Calculations on TaPd12Ga3 in P4/mmm with r2SCAN yield an imaginary part of the dielectric constant due to interband transitions at 3 eV of 17 and an imaginary part of the dielectric constant due to interband transitions at 5 eV of 6.3. With r2SCAN+U, we obtain for Ni5ZrO4(BO3)2 in Pmc21 a distance to the convex hull of 51 meV atom⁻¹ and a mass density of 5.27 g cm⁻³. With r2SCAN, we obtain for Pt9InSn2 in P4/mmm a closest Pt–Sn contact distance of 2.82 Å, a distance between nearest platinum atoms of 2.83 Å and a closest Pt–In contact distance of 2.84 Å. Calculations on Fe2SeS in P4mm with r2SCAN+rVV10 yield a net spin moment of 0.00 μ_B/atom. With r2SCAN, we obtain for HoPt2In in P63/mmc a formation enthalpy of -1.10 eV/atom. Calculations on antiperovskite Fe3SnN with r2SCAN yield an intraband plasma frequency of 3.52 eV, a root-mean-square Fermi velocity of 3.17 ×10⁵ m/s, a λ × ρ_0 of 13.5 ×10⁻¹⁶ Ω m² and a spin polarization of the current of 7 %. With r2SCAN, we obtain for Rh2PdIn3 in P4/mmm a V/N of 16.8 A^3/atom. With r2SCAN, we obtain for calcium tellurate in Pbcn a m_e* of 0.58 m_0. Calculations on C2H12Cl4N6Zn in P-1 with r2SCAN+rVV10 yield an electron effective mass at 10° from the b axis of 0.52 m_0, a m_e* (12° from [10−1]) of 0.62 m_0 and a m_e* (28° from [101]) of 0.77 m_0. With r2SCAN, we obtain for Cu6Au3Ga in P21/m an intraband plasma frequency of 6.43 eV, a root-mean-square Fermi velocity of 8.72 ×10⁵ m/s, a λ × ρ_0 of 11.0 ×10⁻¹⁶ Ω m², a lowest plasma frequency ω_p of 6.20 eV, a ħω_p (max) of 6.75 eV and an electrical resistivity times electron mean free path (ρ·λ) for transport along the best axis of 9.82 ×10⁻¹⁶ Ω m². Calculations on Hf2Ru5B2As in P4/mbm with r2SCAN yield a Hf 5d contribution to N(E_F) in states per eV per Hf atom of 0.27, a Ru 4d contribution to N(E_F) in states per eV per Ru atom of 0.35, a B 2p contribution to N(E_F) in states per eV per B atom of 0.088, an As 4s contribution to N(E_F) in states per eV per As atom of 0.036 and an As 4p contribution to N(E_F) in states per eV per As atom of 0.085. Calculations on NiCo3Te8 in R-3m with r2SCAN+rVV10 yield a closest Co–Te contact distance of 2.52 Å and a closest Ni–Te contact distance of 2.56 Å. Calculations on La3Ni2Pd2Si4 in Immm with r2SCAN yield a formation enthalpy of -0.85 eV/atom. Calculations on FeTiO4 in I-4m2 with r2SCAN+U yield a G of 63.3 GPa, an E-modulus of 169 GPa, a negative ratio of transverse to axial strain of 0.33, a mass density of 4.14 g cm⁻³, a K of 162 GPa and an A_U of 0.78. Calculations on La3ScIn2 in Ibam with r2SCAN yield a DOS(E_F) of 0.59 per eV per atom. Calculations on Y5Pd2Sn in I4/mcm with r2SCAN yield an Y 4d PDOS per atom integrated over occupied states of 2.0, a band center ε_4d − E_F of occupied Y states of -1.72 eV, a Pd 4d PDOS per atom integrated over occupied states of 9.3, a band center ε_4d − E_F of occupied Pd states of -3.55 eV, a Sn 5s PDOS per atom integrated over occupied states of 1.4 and a band center ε_5s − E_F of occupied Sn states of -7.61 eV. With r2SCAN, we obtain for BaRh2GaSn in I4mm a Ba 5d contribution to N(E_F) in states per eV per Ba atom of 0.40, a Rh 4d contribution to N(E_F) in states per eV per Rh atom of 0.32, a Ga 4s contribution to N(E_F) in states per eV per Ga atom of 0.070, a Ga 4p contribution to N(E_F) in states per eV per Ga atom of 0.24, a Sn 5s contribution to N(E_F) in states per eV per Sn atom of 0.034 and a Sn 5p contribution to N(E_F) in states per eV per Sn atom of 0.36. With r2SCAN, we obtain for Cs3(B12Cl12)I in R-3m a barycentre of the filled part of the Cl 3p band referenced to the valence band edge E_v of -3.59 eV. Calculations on Ba2Cu5Ga4 in Fmmm with r2SCAN yield an imaginary part of the dielectric constant due to interband transitions at 0.5 eV of 39, an imaginary part of the dielectric constant due to interband transitions at 0.75 eV of 24, an imaginary part of the dielectric constant due to interband transitions at 1 eV of 26, an imaginary part of the dielectric constant due to interband transitions at 1.25 eV of 26, an imaginary part of the dielectric constant due to interband transitions at 1.5 eV of 23 and an imaginary part of the dielectric constant due to interband transitions at 2 eV of 17. Calculations on Pd2ZnAl6 in C2/m with r2SCAN yield an imaginary part of the dielectric constant due to interband transitions at 3 eV of 14 and an imaginary part of the dielectric constant due to interband transitions at 5 eV of 6.7. Calculations on K7O2Cl3 in I4/mmm with r2SCAN+rVV10 yield a closest K–O contact distance of 2.49 Å and a closest K–Cl contact distance of 3.12 Å. With r2SCAN shifted to the HSE06 gap, we obtain for thallium(I) orthovanadate in Imm2 a static index of refraction (electronic only) of 2.28, an electronic dielectric constant of 5.19, an index of refraction n for 589 nm light of 2.40, a zero-frequency electronic birefringence Δn(0) of 0.073, a Δn(589 nm) of 0.104 and an Abbe coefficient of 14. With r2SCAN shifted to the HSE06 gap, we obtain for Li2PbMgO4 in I-4m2 an ordinary index n_o at 589 nm (E ⊥ c) of 2.10 and a refractive index along the c axis at 589 nm of 2.19. With r2SCAN, we obtain for FeNi2Pt in P4/mmm a net spin moment of 1.33 μ_B/atom. Calculations on GaSb3(PO4)6 in R3 with r2SCAN yield a calculated band gap of 3.75 eV. With r2SCAN+U, we obtain for BaHo2CoO5 in Pnma an O 2p PDOS per atom integrated over occupied states of 5.1 and a barycentre of the filled part of the O 2p band referenced to the valence band edge E_v of -2.47 eV. Calculations on Ba3Al2Ge2 in C2/m with r2SCAN yield a ρλ product along the least favorable axis of 77.1 ×10⁻¹⁶ Ω m². With r2SCAN+rVV10 shifted to the HSE06 gap, we obtain for Ba2NBr in R-3m a calculated blueshift of the absorption onset from the bandgap of 0.50 eV, an absorption threshold for vertical transitions at α = 10 μm⁻¹ of 2.97 eV, a linear absorption coefficient (direct transitions, 589 nm) of 0.17 per μm and an ideal solar cell efficiency for a 0.5 μm thick absorber with direct absorption only of 12.9 %. Calculations on Cs4Au2BiSb in Amm2 with HSE06 yield a calculated band gap of 1.65 eV. Calculations on Sc2MgAu4Sn in R-3m with r2SCAN yield an average Bader volume of Sc of 10.9 Å^3, an average Bader volume of Mg of 5.6 Å^3, an average Bader volume of Au of 25.8 Å^3 and an average Bader volume of Sn of 21.1 Å^3. With HSE06, we obtain for CoFeF6 in P-1 a size of the largest magnetic moment inside any iron atomic sphere of 4.10 μB and a size of the largest magnetic moment inside any cobalt atomic sphere of 3.21 μB. With r2SCAN, we obtain for Sr2Ag3 in Cmcm a V/N of 28.9 A^3/atom.